DFT results

## α-cristobalite SiO2(101) with 4.9 single silanols per nm², etch step (*NH)2(*O)SiF + HF(g) + NH3(g) → (*NH)2SiF2 + *OH + NH3(g) (HF breaking the Si-O back bond, with NH3 as the proton's relay; NH in place of two of the site's O neighbours), 1.63 nm² cell
r2SCAN+rVV10 results
remark: a proton is already shared or passed in the adsorbed state; the saddle covers only a later part of the step
barrier ZPE correction (referenced to the adsorbed initial state): -0.01 eV

## Cu(CH3C(O)CHC(CH2)O)(P(CH3)3) adsorbed on Al/Cu-terminated η2-CuAl(001) (axes b < c < a)
rev-vdW-DF2 results
remark: this method missed its lab check; a bond is so stretched that an adsorbate may be little more than its pieces
ΔE_form, energy zero set by solid Cu and CH4, H2O, PH3 and H2 gases: 3.25 eV

## Pca2₁ HfO2 with an uncompensated oxygen-vacancy concentration of 3.12% of the O sublattice, (111) film at 0% biaxial strain, Hf32O62 cell, lowest unconstrained path found for polarization reversal in 32 formula units
r2SCAN+rVV10 results
remark: not checked against measurements; a path that begins at a vacancy wasn't tried
ferroelectric switching barrier: 53.6 meV per formula unit

## Pd2Si in #189, vacancy-mediated migration of gold, on Pd's site, paired with a vacancy of Pd
optB86b-vdW on r2SCAN geometries results
remark: the same calculation in r2SCAN missed its lab check
diffusion activation energy at constant vacancy concentration: 0.98 eV

## cubic Y2O3 in #206, iron-on-yttrium substitution, on the Y site with 6 O neighbours at a mean 2.28 Å, net spin 3 μB at charge +2 and 4 μB at charge +1
HISS results
remark: the host also self-traps holes; such values missed their lab check
vertical photoionization energy for hole emission from charge state +2: 2.10 eV

## gas-phase reaction WF6 + SiCl(OSiH3)3 → WClF5 + SiF(OSiH3)3, second reactant: a molecular model of a chloride; surface modeled: silica
transition-state theory with Eckart tunneling on PBE0-D3(BJ)//ωB97X-D3(BJ) results
remark: not checked against measurements
log10 of the bimolecular rate constant in cm³/(molecule·s) at 100 °C (high-pressure limit): -33.8
log10 of the bimolecular rate constant in cm³/(molecule·s) at 200 °C (high-pressure limit): -30.1
log10 of the bimolecular rate constant in cm³/(molecule·s) at 300 °C (high-pressure limit): -27.6
log10 of the bimolecular rate constant in cm³/(molecule·s) at 400 °C (high-pressure limit): -25.8

## aqueous conversion of [RuO2(C3H3O4)(OH)(H2O)] (trigonal bipyramidal, triplet, ligand bound by 1 carboxyl O, protonated at carboxyl O) to [RuO2(C3H3O4)(OH)(H2O)] (trigonal bipyramidal, singlet, ligand bound by 1 carboxyl O, protonated at carboxyl O), ligand, in any protonation state: malonate
ωB97M-V/SMD//B3LYP-D4 with no outer waters results
remark: not checked against measurements
standard-state Gibbs free energy change (25 °C): 3.6 kJ/mol

## amorphous In-Ga-Zn-O (In:Ga:Zn = 2:3:1), O atom (of a hydroxyl; neighbours Ga at 2.02 Å (which has 5 O), Ga at 2.06 Å (5 O), Zn at 2.06 Å (5 O); H at 0.985 Å; 0.98 Å from the defect) at interstitial H (charge +1; as a hydroxyl; nearest metals Ga at 2.6 Å, Zn at 2.6 Å, Ga at 2.6 Å, Ga at 2.9 Å and Ga at 3.3 Å), 1 eV broadening, energy scale calibrated to ZnO's measured peak
r2SCAN with a full core hole results
remark: not checked against measurements; a learned potential made the glass
maximum cross-section σ_max of the 1st of 3 O K-edge absorption peaks: 1.37 Mb
maximum cross-section σ_max of O K-edge absorption peak 2 of 3: 0.82 Mb
σ_abs at the 3rd of 3 O K-edge peaks: 0.46 Mb

## zinc-blende GaAs in F-43m, As on Ga's site next to B on Ga's site, charge 0, Cs symmetry, atom: the defect's B, with 4 As as neighbours
DFT-r2SCAN results
largest principal self-force constant with all other atoms frozen: 10.3 eV/Å²
intermediate principal value of the onsite force-constant tensor Φ_ii (all other atoms clamped): 9.47 eV/Å²
on-site force constant along the softest direction (all other atoms fixed): 8.72 eV/Å²

## Pt(cyclo-CH2CH2CHCHCH2CHCHCH)(CH3)2* → Pt(CH3)2* + cyclo-CH2CH2CHCHCH2CHCHCH* on Pt(111)
harmonic transition-state theory on rev-vdW-DF2 results
remark: this method missed its lab check on barriers
lg(k_rev/s⁻¹) at 300 °C, site-normalised, unit coverages: 3.7

## a-GaZnO (Ga:Zn = 1:2), O atom (neighbours Zn at 1.86 Å (which has 4 O), Zn at 1.88 Å (4 O), Zn at 1.91 Å (4 O)), defect-free, quenched sample 6
LAK ΔSCF on r2SCAN geometries results
remark: not checked against measurements; a learned potential made the glass
O 1s core-level shift (CLS) from the mean O binding energy in the pristine film: -0.78 eV

## one additional Y atom in an amorphous SiO2 network carrying one OH group per six Si atoms, charge +3, Fermi level at mid-gap, mean over cells' lowest sites
DFT-r2SCAN results
remark: not checked against measurements; the glass is a bond-switching model
solution energy with respect to elemental bulk Y: -0.57 eV
E_sol vs. isolated Y atom: -4.68 eV

## balanced reaction MoO2Cl2(g) + 5/2 SiH4(g) → MoSi2(s) + 1/2 SiCl4(g) + 3 H2(g) + 2 H2O(g)
ωB97M(2) with measured sublimation enthalpies and rev-vdW-DF2's formation energy of the solid results
remark: the same calculation in ωB97M-V missed its lab check
change in enthalpy on reaction, ΔH, at 298 K: -3.56 eV

## fluorine atom adsorbed on the Si termination of PtSi(011), axes b < a < c, 1.3 F atoms/nm², most stable site
r2SCAN+rVV10 on rescaled rev-vdW-DF2 geometries results
remark: the same calculation in rev-vdW-DF2 missed its lab check on pure metals
ΔE_ads(F) referenced to HF(g) − ½ H2(g), exothermic negative: -2.04 eV

## ZrSiO4 in #141, vacancy on the zirconium sublattice neighboring a phosphorus-on-silicon substitution, charge -1, C1 symmetry, local vibrational mode: the 2nd highest of 3 found about its light atoms, mainly a stretch of Si-O, in a phonon gap
DFT-r2SCAN results
remark: its lab check passed, but had no case like this
ν_harm(¹⁸O) − ν_harm(¹⁶O) for isotopic substitution of the defect O: -24.8 cm-1
²⁸Si→³⁰Si isotope shift of the harmonic frequency for one Si atom 1.71 Å from the defect's O: -6.5 cm-1

## TaB2 in P6/mmm, C trapped at a vacancy of B, C next to 3 B
DFT-r2SCAN results
remark: the real crystal is probably full of vacancies, unlike this ideal one
net Bader charge of carbon: -2.19 e
QTAIM atomic basin volume of C: 11.0 Å3

## diamond-cubic Ge, oxygen interstitial neighboring substitutional phosphorus, at the measured lattice, charge +1, Cs symmetry
DFT-PBEsol results
O–P bond length at the defect (64-site supercell, single k-point): 1.586 angstrom

## dissociation of adsorbed Al(CH3)2Cl into adsorbed Al(CH3)2 and Cl on Al/Sc-terminated Al3Sc(111) with 5.2 preadsorbed I atoms per nm², 1.16 nm² cell
optB88-vdW//rev-vdW-DF2 results
remark: the same calculation in rev-vdW-DF2 missed its lab check on clean surfaces' barriers; the saddle has no imaginary mode on a rigid slab; any barrier to entering the layer is left out
apparent activation barrier, referenced to the gas-phase reactant: -0.62 eV

## pristine Nb(110) surface, reaction N2H4 → NH2* + NH2* (dissociative adsorption), 1.23 nm² cell
r2SCAN+rVV10 results
d(N–N) at the TS (bond cleaved): 1.69 angstrom
lower bound on the TS imaginary frequency: 598 cm-1

## cristobalite-like GeSe2 in I-42d, Te on Se's site
DFT-HSE06 results
remark: a charge may not be stable; the host's gap may be too narrow
(0/2-) thermodynamic transition level above the valence band edge: 2.17 eV
(0/2-) thermodynamic transition level below the conduction band edge: 0.27 eV

## tetragonal SrTiO3 in #140, manganese-on-titanium substitution, net spin 3 μB at charge 0 and 4 μB at charge -1
DD-r2SCAN results
remark: depends on the cell's size; may include a distortion of the host itself; such barriers missed their lab check, and real ones can be far lower
electron capture barrier E_b (classical, CCD, initial charge state q = 0): 0.00 eV
Marcus barrier height for electron trapping at the defect with charge 0: 0.00 eV
classical hole-capture energy barrier from the crossing of the configuration-coordinate curves, initial charge -1: 0.29 eV
Marcus barrier for hole capture in charge state -1: 0.18 eV

## hydroxylated bixbyite In2O3(111) surface with 3.4 bridging OH/nm², band of the bend of OH bonded to Hf and In (mixed with the Hf-O stretch of OH bonded to Hf and In; the lower in wavenumber of 2 such; one mode per cell) at the reacting site after the step O-H* + HfCl4 → O-HfCl3* + HCl, 1.8 nm² cell
r2SCAN+rVV10 results
remark: not checked against measurements; the product may have lower forms
infrared intensity I_⊥ (per cell, field perpendicular to the surface plane): 0.1 km/mol

## W(001)/orthorhombic Hf0.5Zr0.5O2/W(001) stack, W atom (bonded to 8 W at 2.51 to 3.32 Å and 2 Hf at 3.04 to 3.53 Å; 2.0 Å from the defect's centre; in the electrode's outer plane that the polarization points towards) at an O vacancy (2.0 Å into the orthorhombic Hf0.5Zr0.5O2 from the electrode's outer plane that the polarization points towards) in a stack
PBEsol ΔSCF on r2SCAN geometries results
remark: atoms' shifts narrowly missed their lab check; one small model of the interface
defect-induced shift in the W 4f binding energy of the same atom: -0.23 eV
W 4f core-level shift in the initial-state approximation, with respect to the same atom in the absence of the defect: -0.23 eV
W 4f ΔBE, final-state part (with defect minus without, same atom): 0.00 eV

## wurtzite GaN in P63mc, Be on Ga's site next to interstitial Be, charge +1, atom: Be with 4 N at 1.67 to 1.86 Å, 1 Be at 1.90 Å and 3 Ga at 2.31 to 2.41 Å, part of the defect
r2SCAN ΔSCF results
remark: such values missed their lab check, which had only other elements
Be 1s core-level shift with respect to Be_Ga in the -1 charge state: 1.82 eV